## Ag-Cu compound Ag₄Cu, slab cut parallel to the (001) plane, ~11 Å thick ({103} of the parent tetragonal lattice), outermost Ag replaced by Au
HISS results
remark: doubtful
work function: 4.75 eV